Calculated properties

Compound, Space group, Case, Method, "Near-Fermi-level density of states (DOS, window half-width ≈ 0.2 eV) [states/eV per atom]", Mean carrier speed at the Fermi energy [10⁵ m/s]
NbS2 (niobium disulphide), R-3m, +1.2% biaxial strain in the (0001) plane, SCAN+rVV10, 0.644, 4.304